crystal  symmetry  functional  theoretical energy gap [eV]
LiRbO  Cmce, #64  DFT-HSE06  4.08
SnTiMn<sub>2</sub>Li<sub>4</sub>O<sub>8</sub>  P4<sub>1</sub>22, #91  r²SCAN+U  2.38